Calculated properties

With ωB97M-V//r2SCAN+rVV10, we obtain for atomic H adsorbed on hydroxylated monoclinic HfO2(-111), with 2.3 terminal OH, 2.3 bridging OH and 2.3 H2O per nm² (coverage 0.76 per nm²) (remark: not checked against measurements) an adsorption energy (negative if bound) of -0.35 eV and an adsorption energy (against half a free H2 molecule) of 2.01 eV. With rev-vdW-DF2//r2SCAN+rVV10, we obtain for SiCl2 adsorbate on non-crystalline Al2O3 with an areal density of 7.2 OH groups per nm² (coverage 0.90 × 10¹⁴ cm⁻², molecular state) (remark: not checked against measurements; one small patch, and a learned potential made the glass; the surface is metastable, as it has a lower form; at best metastable, as a reacted form is lower in r2SCAN+rVV10; a bond of the surface opens) an adsorption energy (negative if bound) of -1.61 eV. With optB88-vdW//rev-vdW-DF2, we obtain for AlF2I adspecies on the Al termination of Al3Ti(110) (remark: the same calculation in rev-vdW-DF2 missed its lab check) an adsorption energy (negative if bound) of -2.30 eV and a formation energy (against Al(s), HF(g), HI(g) and H2(g)) of -5.98 eV. With rev-vdW-DF2, we obtain for the cyclo-C(CH2CH3)CH2CH2CH2CH2CH adsorption structure on Mo(321) (remark: this method missed its lab check) an adsorption energy (negative if bound) of -1.92 eV and a formation energy (against CH4(g) and H2(g)) of 4.41 eV. Calculations on CH3F/Ir(111), clean surface (coverage 0.98 × 10¹⁴ cm⁻², molecular state) with vdW-DF2 (remark: the same calculation in r2SCAN+rVV10 missed its lab check) yield an adsorption energy (negative if bound) of -0.23 eV. Calculations on GaMe3 adsorbed on amorphous SiO2 with 4.1 OH per nm² (coverage 0.69 × 10¹⁴ cm⁻², molecular state) with HSE06-D3//r2SCAN+rVV10 (remark: the same calculation in r2SCAN+rVV10 missed its lab check; one small patch, and a learned potential made the glass; the surface is metastable, as it has a lower form) yield an adsorption energy (negative if bound) of -0.73 eV. With RPBE//rev-vdW-DF2, we obtain for atomic Cl on O-precovered Rh(211) (7.5 O/nm²) (1.07 nm² surface supercell) (remark: the same calculation in rev-vdW-DF2 missed its lab check on clean surfaces) an adsorption energy (negative if bound) of -2.58 eV and a change in adsorption energy from the clean surface (positive if weaker) of 0.82 eV. With HSE06-D3//r2SCAN+rVV10, we obtain for RuCp2 adsorbed on hydroxylated bixbyite In2O3(111), with 3.4 bridging OH per nm² (coverage 0.56 × 10¹⁴ cm⁻², molecular state) (remark: not checked against measurements) an adsorption energy (negative if bound) of -1.02 eV. Calculations on Cl adatom on OH/H-terminated AlN(10-10) (one OH per top Al, one H per top N) (coverage of 1.08 nm⁻²) with r2SCAN+rVV10 (remark: not checked against measurements; the surface is metastable, as it has a lower form) yield an adsorption energy (negative if bound) of -0.85 eV and an adsorption energy (against half a free Cl2 molecule) of 0.46 eV. Calculations on SiCl2_ad on the mixed Ni–Si termination of NiSi(111) already covered by Si adatoms at an areal density of 13.0 nm⁻² (1.16 nm² surface supercell) with optB88-vdW//rev-vdW-DF2 (remark: the same calculation in rev-vdW-DF2 missed its lab check on clean surfaces) yield an adsorption energy (negative if bound) of -2.16 eV and a change in adsorption energy from the clean surface (positive if weaker) of 0.23 eV. With r2SCAN+rVV10, we obtain for NO adsorbed on Si(100)-(2×1), with one OH and one H on each dimer, and every OH on the same side of the row (coverage 0.85 per nm², intact) (remark: not checked against measurements; at best metastable, as a reacted form is lower in r2SCAN+rVV10) an adsorption energy (negative if bound) of -0.24 eV. With RPBE//rev-vdW-DF2, we obtain for CH3I adspecies on the Al termination of Al3Ta(110) (remark: the same calculation in rev-vdW-DF2 missed its lab check) an adsorption energy (negative if bound) of -0.04 eV and a formation energy (against CH4(g), HI(g) and H2(g)) of 0.70 eV.